Relaxed structures from a DFT study of these cases:
- MoCl5 adsorbed on a full inhibitor layer of octylphosphonic acid (bound by OctPO3H2 → PC8H18O3* + ½ H2; 5.9 per nm²) on bare Mo(110)
- the reaction [C8H17O3P]H* + MoCl5 → [C8H17O3P]MoCl4* + HCl at a full inhibitor layer of octylphosphonic acid (bound by OctPO3H2 → PC8H18O3* + ½ H2; 5.9 per nm²) on bare Mo(110)
- the reaction MoCl5 → MoCl4* + Cl* at a full inhibitor layer of octylphosphonic acid (bound by OctPO3H2 → PC8H18O3* + ½ H2; 5.9 per nm²) on bare Mo(110)
- MoCl5 adsorbed on a full inhibitor layer of octylphosphonic acid (bound by OctPO3H2 → PC8H18O3* + ½ H2; 5.9 per nm²), less one molecule per cell, on bare Mo(110)
- the reaction [C8H17O3P]H* + MoCl5 → [C8H17O3P]MoCl4* + HCl at a full inhibitor layer of octylphosphonic acid (bound by OctPO3H2 → PC8H18O3* + ½ H2; 5.9 per nm²), less one molecule per cell, on bare Mo(110)
- the reaction MoCl5 → MoCl4* + Cl* at a full inhibitor layer of octylphosphonic acid (bound by OctPO3H2 → PC8H18O3* + ½ H2; 5.9 per nm²), less one molecule per cell, on bare Mo(110)

They can include metastable forms and reference structures, such as a clean host or a free molecule. Learned potentials proposed many of the starting structures, and made any amorphous part.

A slab (C72Cl5H162Mo89O27P9, net moment 1.5 μB), relaxed in r2SCAN+rVV10 with the first 44 atoms held:
364
Lattice="12.9631 0 0 -6.1003 11.8623 0 0 0 37.5" pbc="T T F"
Mo 6.482 0 6
Mo 9.15 0.539 6
Mo 11.819 1.078 6
Mo 1.525 1.618 6
Mo 4.194 2.157 6
Mo 6.863 2.696 6
Mo 9.532 3.235 6
Mo -0.762 3.774 6
Mo 1.906 4.314 6
Mo 4.575 4.853 6
Mo 7.244 5.392 6
Mo -3.05 5.931 6
Mo -0.381 6.47 6
Mo 2.288 7.01 6
Mo 4.957 7.549 6
Mo 7.625 8.088 6
Mo -2.669 8.627 6
Mo 0 9.166 6
Mo 2.669 9.706 6
Mo 5.338 10.245 6
Mo -4.957 10.784 6
Mo -2.288 11.323 6
Mo 0 0 8.223
Mo 2.669 0.539 8.223
Mo 5.338 1.078 8.223
Mo 8.007 1.618 8.223
Mo 10.676 2.157 8.223
Mo 0.381 2.696 8.223
Mo 3.05 3.235 8.223
Mo 5.719 3.774 8.223
Mo 8.388 4.314 8.223
Mo -1.906 4.853 8.223
Mo 0.763 5.392 8.223
Mo 3.431 5.931 8.223
Mo 6.1 6.47 8.223
Mo 8.769 7.01 8.223
Mo -1.525 7.549 8.223
Mo 1.144 8.088 8.223
Mo 3.813 8.627 8.223
Mo 6.482 9.166 8.223
Mo -3.813 9.706 8.223
Mo -1.144 10.245 8.223
Mo 1.525 10.784 8.223
Mo 4.194 11.323 8.223
Mo 1.525 1.615 10.448
Mo -0.76 3.767 10.438
Mo 4.562 4.849 10.44
Mo 7.247 5.374 10.422
Mo 2.282 7.004 10.442
Mo 7.633 8.096 10.446
Mo 2.67 9.723 10.436
Mo 5.354 10.246 10.444
Mo 6.492 0.005 10.464
Mo 9.157 0.545 10.474
Mo 11.82 1.079 10.456
Mo 4.19 2.153 10.454
Mo 6.851 2.685 10.475
Mo 9.52 3.223 10.462
Mo 1.913 4.321 10.478
Mo -3.039 5.939 10.462
Mo -0.381 6.473 10.452
Mo 4.955 7.555 10.453
Mo -2.666 8.62 10.455
Mo -0.011 9.162 10.466
Mo -4.961 10.781 10.479
Mo -2.288 11.325 10.45
Mo 6.086 6.457 12.491
Mo 3.821 8.642 12.525
Mo 5.306 1.062 12.622
Mo 10.689 2.187 12.628
Mo 0.377 2.665 12.615
Mo 3.017 3.293 12.584
Mo 5.699 3.784 12.609
Mo 8.397 4.278 12.586
Mo -1.944 4.875 12.555
Mo 0.76 5.396 12.606
Mo 8.77 6.99 12.583
Mo 1.134 8.089 12.566
Mo -3.795 9.684 12.59
Mo -1.109 10.201 12.585
Mo 1.506 10.833 12.611
Mo 4.225 11.321 12.603
Mo -6.063 11.794 12.597
Mo 2.662 0.586 12.652
Mo 8.001 1.621 12.688
Mo 3.441 5.979 12.725
Mo -1.521 7.549 12.745
Mo 6.467 9.146 12.742
O 6.155 7.596 14.371
O 8.176 3.237 14.521
O 3.209 4.648 14.469
O -1.847 6.09 14.452
O 3.688 7.482 14.475
O -1.219 8.87 14.592
O 6.799 10.388 14.598
O 1.742 11.786 14.6
O 5.201 0.892 14.746
O 0.266 2.322 14.727
O 1.239 8.513 14.716
O -3.731 9.849 14.747
O 4.213 11.402 14.748
O 2.697 0.909 14.78
O 10.743 2.497 14.813
O 5.773 3.817 14.794
O 0.811 5.217 14.82
O 8.694 6.58 14.78
H 5.241 5.102 15.34
P 4.97 7.332 15.323
H 10.034 3.844 15.386
H 2.223 9.268 15.41
H 11.406 0.087 15.52
H 1.441 2.701 15.532
P 7.031 3.347 15.546
P 2.089 4.732 15.525
P -3 6.068 15.477
H 0.088 6.322 15.535
H 7.954 7.77 15.543
P -0.061 8.496 15.534
P -5.037 9.935 15.544
H -2.617 10.43 15.51
P 2.892 11.358 15.526
P 3.949 0.658 15.607
H 6.298 1.351 15.569
P -0.967 2.151 15.619
O 5.088 5.918 15.931
O 9.868 4.611 16.008
O 11.953 0.693 16.138
O 1.961 3.318 16.15
O -0.208 7.079 16.147
O 2.69 9.919 16.052
O -2.109 11.058 16.128
O 6.827 1.959 16.198
O 7.699 8.522 16.157
H 5.298 9.318 16.598
H 1.442 0.057 16.805
H 9.407 1.439 16.831
H 7.576 5.349 16.771
H 2.701 6.7 16.757
H -2.542 7.982 16.826
C 4.934 8.315 16.828
H 0.294 10.502 16.777
H 4.354 2.615 16.883
H -0.506 4.096 16.91
C 7.216 4.353 17.025
C 2.31 5.715 17.01
C -2.884 6.967 17.038
C -0.013 9.487 17.033
C -4.99 10.909 17.048
C 9.063 0.426 17.054
C 4.016 1.606 17.127
C -0.874 3.093 17.14
H 3.88 8.448 17.071
H 6.173 4.491 17.329
H 1.275 5.893 17.32
H 9.028 7.086 17.323
H 6.924 11.017 17.335
H 8.023 0.533 17.367
H -1.053 9.575 17.35
H 2.979 1.714 17.453
H 11.052 3.224 17.46
H 6.681 7.445 17.788
H 1.846 8.764 17.906
H 4.796 11.492 17.914
H 5.862 0.81 17.959
H 0.948 2.276 17.995
H 9.016 3.594 17.966
H 4.098 4.94 17.962
H -1.104 6.151 17.976
C 5.649 7.691 18.032
H -3.174 10.131 17.951
C 7.962 3.74 18.207
C 3.037 5.073 18.189
C -2.148 6.339 18.222
C 0.804 8.913 18.194
C -4.218 10.302 18.221
C 3.755 11.654 18.199
C 4.833 1.001 18.27
C -0.09 2.452 18.286
H 5.162 6.75 18.292
H 7.547 2.752 18.428
H 2.628 4.076 18.371
H 3.334 10.672 18.433
H -0.522 1.475 18.521
H -2.598 5.37 18.454
H 0.408 7.931 18.466
H -4.643 9.327 18.472
H 4.407 0.034 18.554
H 6.043 9.594 18.972
H 1.107 10.834 19.132
H 2.186 0.35 19.177
H 10.17 1.683 19.183
H 5.225 2.917 19.172
H 8.189 5.639 19.205
H 3.203 6.948 19.244
H -1.85 8.24 19.195
C 5.626 8.615 19.241
H 0.266 4.335 19.265
C 9.8 0.682 19.437
C 7.833 4.627 19.44
C 2.869 5.923 19.443
C 0.74 9.836 19.408
C -4.279 11.213 19.442
C 4.831 1.936 19.472
C -0.13 3.343 19.519
C -2.226 7.241 19.45
H 4.588 8.809 19.54
H 8.752 0.822 19.732
H 6.771 4.741 19.694
H 1.8 6.005 19.681
H -3.276 7.387 19.735
H -0.309 9.978 19.7
H -5.327 11.351 19.74
H 3.793 2.119 19.783
H -1.176 3.508 19.81
H 7.447 7.9 20.132
H 11.64 0.015 20.328
H 2.583 9.198 20.318
H -2.435 10.543 20.323
H 6.677 1.291 20.368
H 1.693 2.651 20.425
H 9.649 3.97 20.385
H 4.675 5.255 20.397
H -0.395 6.573 20.36
C 6.398 8.049 20.423
C 10.587 0.138 20.619
C 8.589 4.092 20.647
C -1.448 6.704 20.644
C 1.529 9.317 20.603
C -3.483 10.682 20.624
C 5.624 1.414 20.659
C 0.638 2.78 20.704
C 3.613 5.375 20.651
H 6.016 7.052 20.673
H 5.27 0.411 20.926
H 0.267 1.776 20.941
H 8.226 3.086 20.891
H 3.249 4.368 20.886
H -1.813 5.702 20.902
H 1.177 8.312 20.866
H -3.848 9.683 20.894
H 4.128 10.995 20.869
H 6.686 9.948 21.389
H 2.902 0.734 21.569
H 10.842 2.041 21.597
H 5.87 3.333 21.604
H 8.805 6.001 21.613
H 3.808 7.284 21.62
H -1.193 8.615 21.602
H 1.772 11.232 21.559
H 0.88 4.677 21.689
C 6.341 8.94 21.653
C 1.438 10.221 21.825
C -3.542 11.59 21.844
C 10.504 1.028 21.852
C 5.535 2.323 21.877
C 0.542 3.664 21.939
C 8.472 4.988 21.871
C 3.486 6.266 21.877
C -1.532 7.605 21.869
H 5.297 9.058 21.969
H 9.452 1.133 22.149
H 7.414 5.086 22.147
H 0.385 10.325 22.12
H 4.482 2.43 22.167
H -0.513 3.766 22.225
H 2.428 6.353 22.156
H -2.584 7.715 22.165
H -4.589 11.71 22.15
H 8.205 8.28 22.489
H 12.365 0.419 22.739
H 3.298 9.621 22.723
H -1.669 11.015 22.732
H 7.393 1.74 22.792
H 2.394 3.055 22.847
H 10.32 4.387 22.792
H 5.341 5.676 22.787
H 0.326 6.994 22.765
C 7.166 8.423 22.819
C 11.31 0.506 23.033
C 2.244 9.719 23.015
C -2.727 11.077 23.022
C 6.335 1.83 23.074
C 1.335 3.144 23.129
C 9.262 4.486 23.072
C 4.284 5.772 23.073
C -0.727 7.1 23.059
H 6.812 7.431 23.122
H 6.01 0.817 23.34
H 8.93 3.475 23.335
H 3.958 4.76 23.342
H -1.063 6.092 23.33
H 1.915 8.707 23.282
H -3.03 10.05 23.253
H 4.886 11.349 23.275
H 1.007 2.127 23.374
H 7.426 10.369 23.677
H 3.513 1.11 24.021
H 11.503 2.404 24.02
H 6.515 3.755 24.01
H 9.456 6.407 24.011
H 4.467 7.699 24.003
H -0.516 9.025 23.987
C 7.152 9.363 24.013
H 2.446 11.64 23.954
H 1.516 5.05 24.1
C 2.146 10.624 24.237
C 3.243 0.077 24.271
C 11.206 1.38 24.276
C 6.213 2.739 24.289
C 9.147 5.393 24.29
C 4.175 6.681 24.289
C -0.822 8.013 24.275
C 1.214 4.029 24.361
H 6.133 9.445 24.408
H 1.097 10.698 24.544
H 2.189 0.108 24.574
H 10.155 1.443 24.58
H 5.157 2.811 24.575
H 8.094 5.473 24.583
H 3.122 6.748 24.59
H -1.869 8.093 24.584
H 0.159 4.095 24.651
H -3.862 8.749 24.737
C 8.092 8.923 25.116
H 4.043 10.061 25.13
H 0.138 0.804 25.164
H 8.089 2.178 25.218
H -1.937 4.84 25.218
H 6.077 6.177 25.2
H 1.063 7.438 25.182
H -0.954 11.409 25.161
H 3.096 3.469 25.279
C 12.045 0.871 25.44
C 2.989 10.145 25.409
C -2.012 11.45 25.437
C 7.031 2.268 25.481
C 2.037 3.534 25.541
C 9.966 4.914 25.479
C 5.017 6.215 25.465
C 0.01 7.539 25.457
H 7.758 7.99 25.577
H 6.695 1.289 25.829
H 9.64 3.926 25.809
H 4.726 5.213 25.79
H -0.333 6.566 25.815
H 2.666 9.161 25.756
H -2.312 10.45 25.756
H 5.631 11.738 25.76
H 1.716 2.54 25.86
H -4.793 9.693 25.885
H 3.991 0.243 26.303
H 11.974 1.531 26.306
H 6.958 2.965 26.318
H 9.872 5.595 26.326
H 4.927 6.883 26.322
H -0.053 8.238 26.292
H 2.929 10.832 26.255
H 1.951 4.203 26.399
Cl -2.94 8.271 27.749
Cl 5.885 9.237 27.699
Cl 7.424 6.46 28.2
Cl -4.501 11.001 28.41
Mo 7.936 8.721 28.572
Cl 7.891 8.627 30.777

A slab (C72Cl5H162Mo89O27P9, net moment 1.5 μB), relaxed in r2SCAN+rVV10 with the first 44 atoms held:
364
Lattice="12.9631 0 0 -6.1003 11.8623 0 0 0 37.5" pbc="T T F"
Mo 6.482 0 6
Mo 9.15 0.539 6
Mo 11.819 1.078 6
Mo 1.525 1.618 6
Mo 4.194 2.157 6
Mo 6.863 2.696 6
Mo 9.532 3.235 6
Mo -0.762 3.774 6
Mo 1.906 4.314 6
Mo 4.575 4.853 6
Mo 7.244 5.392 6
Mo -3.05 5.931 6
Mo -0.381 6.47 6
Mo 2.288 7.01 6
Mo 4.957 7.549 6
Mo 7.625 8.088 6
Mo -2.669 8.627 6
Mo 0 9.166 6
Mo 2.669 9.706 6
Mo 5.338 10.245 6
Mo -4.957 10.784 6
Mo -2.288 11.323 6
Mo 0 0 8.223
Mo 2.669 0.539 8.223
Mo 5.338 1.078 8.223
Mo 8.007 1.618 8.223
Mo 10.676 2.157 8.223
Mo 0.381 2.696 8.223
Mo 3.05 3.235 8.223
Mo 5.719 3.774 8.223
Mo 8.388 4.314 8.223
Mo -1.906 4.853 8.223
Mo 0.763 5.392 8.223
Mo 3.431 5.931 8.223
Mo 6.1 6.47 8.223
Mo 8.769 7.01 8.223
Mo -1.525 7.549 8.223
Mo 1.144 8.088 8.223
Mo 3.813 8.627 8.223
Mo 6.482 9.166 8.223
Mo -3.813 9.706 8.223
Mo -1.144 10.245 8.223
Mo 1.525 10.784 8.223
Mo 4.194 11.323 8.223
Mo 1.525 1.614 10.449
Mo -0.759 3.767 10.438
Mo 4.561 4.85 10.441
Mo 7.247 5.373 10.422
Mo 2.282 7.003 10.444
Mo 7.633 8.096 10.446
Mo 2.67 9.724 10.436
Mo 5.354 10.246 10.444
Mo 6.491 0.004 10.466
Mo 9.158 0.545 10.474
Mo 11.82 1.079 10.456
Mo 4.191 2.154 10.454
Mo 6.851 2.686 10.474
Mo 9.52 3.223 10.462
Mo 1.912 4.32 10.479
Mo -3.039 5.939 10.462
Mo -0.382 6.473 10.452
Mo 4.955 7.555 10.454
Mo -2.666 8.619 10.456
Mo -0.011 9.162 10.466
Mo -4.961 10.78 10.479
Mo -2.288 11.326 10.45
Mo 6.086 6.458 12.49
Mo 3.819 8.643 12.526
Mo 5.305 1.064 12.623
Mo 10.69 2.186 12.63
Mo 0.375 2.665 12.617
Mo 3.017 3.294 12.585
Mo 5.698 3.785 12.61
Mo 8.396 4.278 12.585
Mo -1.941 4.875 12.555
Mo 0.757 5.395 12.608
Mo 8.771 6.987 12.585
Mo 1.136 8.091 12.565
Mo -3.794 9.684 12.59
Mo -1.107 10.2 12.586
Mo 1.506 10.834 12.608
Mo 4.229 11.319 12.603
Mo -6.062 11.792 12.598
Mo 2.661 0.586 12.651
Mo 8.002 1.62 12.688
Mo 3.441 5.978 12.724
Mo -1.521 7.549 12.746
Mo 6.469 9.145 12.741
O 6.155 7.598 14.37
O 8.175 3.244 14.524
O 3.206 4.648 14.47
O -1.848 6.089 14.453
O 3.688 7.482 14.473
O -1.217 8.869 14.591
O 6.804 10.388 14.597
O 1.748 11.796 14.593
O 5.201 0.895 14.748
O 0.264 2.321 14.729
O 1.239 8.505 14.718
O -3.727 9.846 14.748
O 4.216 11.39 14.749
O 2.697 0.908 14.78
O 10.739 2.488 14.814
O 5.77 3.818 14.795
O 0.809 5.217 14.822
O 8.692 6.576 14.781
H 5.24 5.103 15.34
P 4.97 7.333 15.322
H 10.031 3.843 15.387
H 2.218 9.271 15.411
H 11.408 0.078 15.521
H 1.439 2.701 15.535
P 7.029 3.351 15.547
P 2.088 4.732 15.526
P -3 6.066 15.478
H 0.084 6.318 15.539
H 7.953 7.768 15.542
P -0.061 8.492 15.535
P -5.034 9.934 15.544
H -2.616 10.429 15.51
P 2.892 11.361 15.525
P 3.949 0.658 15.607
H 6.297 1.355 15.57
P -0.97 2.144 15.62
O 5.087 5.92 15.931
O 9.87 4.609 16.011
O 11.954 0.686 16.137
O -0.213 7.077 16.149
O 2.677 9.925 16.055
O -2.108 11.058 16.128
O 6.827 1.962 16.199
O 1.959 3.319 16.152
O 7.7 8.521 16.156
H 5.299 9.321 16.592
H 1.443 0.055 16.806
H 9.41 1.442 16.827
H 7.574 5.352 16.773
H 2.7 6.701 16.756
H -2.545 7.98 16.828
C 4.932 8.32 16.825
H 0.289 10.499 16.779
H 4.351 2.615 16.883
H -0.517 4.09 16.912
C 7.214 4.357 17.027
C 2.309 5.717 17.011
C -2.887 6.965 17.04
C -0.016 9.483 17.034
C -4.988 10.907 17.049
C 9.065 0.431 17.052
C 4.014 1.606 17.128
C -0.879 3.086 17.142
H 3.877 8.454 17.065
H 6.171 4.496 17.331
H 1.274 5.895 17.32
H 9.025 7.082 17.325
H 6.927 11.013 17.336
H 8.025 0.54 17.363
H -1.057 9.568 17.35
H 2.977 1.713 17.453
H 11.046 3.211 17.462
H 6.676 7.447 17.788
H 1.843 8.76 17.908
H 4.796 11.497 17.915
H 5.861 0.813 17.961
H 0.945 2.274 17.994
H 9.014 3.597 17.968
H 4.097 4.943 17.964
H -1.106 6.149 17.978
C 5.644 7.696 18.031
H -3.171 10.131 17.952
C 7.959 3.743 18.209
C 3.036 5.075 18.19
C -2.151 6.337 18.224
C 0.8 8.911 18.197
C -4.215 10.301 18.222
C 3.754 11.658 18.198
C 4.832 1.002 18.271
C -0.092 2.447 18.287
H 5.155 6.756 18.291
H 7.545 2.755 18.429
H 2.628 4.078 18.373
H 3.333 10.676 18.431
H -0.521 1.469 18.524
H -2.6 5.368 18.456
H 0.404 7.93 18.471
H -4.638 9.324 18.472
H 4.408 0.035 18.555
H 6.042 9.599 18.97
H 1.105 10.833 19.13
H 2.186 0.349 19.177
H 10.167 1.687 19.184
H 5.222 2.919 19.171
H 8.186 5.642 19.208
H 3.2 6.951 19.245
H -1.854 8.239 19.196
C 5.623 8.621 19.238
H 0.265 4.331 19.263
C 9.797 0.685 19.436
C 7.831 4.63 19.442
C 2.866 5.925 19.444
C 0.738 9.836 19.408
C -4.278 11.211 19.442
C 4.829 1.939 19.473
C -0.132 3.34 19.519
C -2.228 7.239 19.452
H 4.585 8.817 19.537
H 8.748 0.824 19.731
H 6.768 4.743 19.696
H 1.797 6.007 19.681
H -3.279 7.384 19.737
H -0.311 9.98 19.7
H -5.326 11.348 19.739
H 3.791 2.121 19.782
H -1.178 3.506 19.81
H 7.442 7.903 20.13
H 11.636 0.018 20.329
H 2.58 9.2 20.32
H -2.434 10.543 20.325
H 6.675 1.295 20.37
H 1.691 2.65 20.427
H 9.646 3.973 20.387
H 4.671 5.257 20.399
H -0.397 6.573 20.362
C 6.393 8.053 20.421
C 10.584 0.141 20.619
C 8.586 4.094 20.649
C -1.45 6.703 20.646
C 1.525 9.319 20.604
C -3.482 10.681 20.625
C 5.622 1.417 20.661
C 0.636 2.779 20.705
C 3.609 5.378 20.652
H 6.01 7.056 20.67
H 5.268 0.414 20.927
H 0.266 1.774 20.942
H 8.223 3.088 20.892
H 3.244 4.371 20.887
H -1.814 5.701 20.904
H 1.174 8.314 20.868
H -3.847 9.683 20.896
H 4.124 10.997 20.867
H 6.683 9.951 21.388
H 2.9 0.734 21.569
H 10.837 2.043 21.599
H 5.865 3.337 21.605
H 8.8 6.003 21.615
H 3.804 7.287 21.622
H -1.198 8.615 21.604
H 1.767 11.236 21.558
H 0.876 4.677 21.689
C 6.337 8.943 21.652
C 1.433 10.225 21.825
C -3.543 11.591 21.844
C 10.499 1.029 21.853
C 5.531 2.327 21.877
C 0.539 3.663 21.94
C 8.468 4.99 21.873
C 3.481 6.269 21.878
C -1.535 7.605 21.871
H 5.293 9.062 21.968
H 9.448 1.133 22.15
H 7.409 5.087 22.149
H 0.381 10.328 22.119
H 4.478 2.432 22.167
H -0.517 3.765 22.225
H 2.423 6.356 22.156
H -2.587 7.713 22.167
H -4.59 11.709 22.151
H 8.2 8.281 22.487
H 12.361 0.422 22.739
H 3.294 9.629 22.725
H -1.67 11.019 22.733
H 7.39 1.748 22.793
H 2.391 3.058 22.849
H 10.316 4.393 22.795
H 5.336 5.681 22.789
H 0.325 6.999 22.767
C 7.162 8.425 22.817
C 11.306 0.506 23.033
C 2.239 9.724 23.016
C -2.728 11.079 23.023
C 6.332 1.835 23.075
C 1.332 3.144 23.129
C 9.258 4.49 23.075
C 4.279 5.775 23.075
C -0.729 7.101 23.061
H 6.807 7.432 23.119
H 6.009 0.821 23.34
H 8.928 3.478 23.337
H 3.954 4.763 23.343
H -1.062 6.092 23.331
H 1.913 8.712 23.282
H -3.029 10.051 23.254
H 4.883 11.349 23.274
H 1.006 2.126 23.374
H 7.422 10.371 23.675
H 3.507 1.113 24.022
H 11.493 2.404 24.023
H 6.506 3.76 24.012
H 9.447 6.412 24.012
H 4.458 7.703 24.006
H -0.526 9.026 23.991
C 7.149 9.365 24.011
H 2.435 11.646 23.956
H 1.506 5.051 24.102
C 2.138 10.629 24.238
C 3.24 0.079 24.271
C 11.201 1.379 24.277
C 6.207 2.743 24.291
C 9.141 5.397 24.292
C 4.168 6.684 24.291
C -0.827 8.012 24.278
C 1.208 4.028 24.363
H 6.13 9.446 24.407
H 1.088 10.699 24.544
H 2.186 0.108 24.575
H 10.15 1.437 24.584
H 5.151 2.812 24.577
H 8.087 5.474 24.585
H 3.115 6.749 24.591
H -1.875 8.088 24.587
H 0.152 4.09 24.652
H -3.864 8.752 24.734
C 8.09 8.925 25.114
H 4.036 10.074 25.133
H 0.137 0.811 25.16
H 8.085 2.188 25.218
H -1.942 4.851 25.22
H 6.071 6.185 25.203
H 1.061 7.447 25.184
H -0.956 11.417 25.163
H 3.093 3.476 25.28
C 12.045 0.872 25.439
C 2.981 10.153 25.411
C -2.014 11.454 25.437
C 7.028 2.274 25.482
C 2.033 3.536 25.542
C 9.962 4.923 25.481
C 5.01 6.219 25.467
C 0.007 7.541 25.459
H 7.757 7.992 25.576
H 6.695 1.293 25.829
H 9.638 3.933 25.813
H 4.723 5.215 25.79
H -0.33 6.565 25.815
H 2.663 9.167 25.756
H -2.31 10.452 25.755
H 5.636 11.737 25.758
H 1.717 2.539 25.86
H -4.795 9.697 25.882
H 3.986 0.246 26.305
H 11.973 1.53 26.306
H 6.951 2.97 26.32
H 9.866 5.604 26.328
H 4.917 6.885 26.325
H -0.06 8.239 26.295
H 2.916 10.838 26.258
H 1.943 4.203 26.401
Cl 5.868 9.254 27.679
Cl -2.952 8.298 27.76
Cl 7.414 6.485 28.205
Cl -4.524 11.03 28.387
Mo 7.917 8.75 28.564
Cl 7.858 8.674 30.769
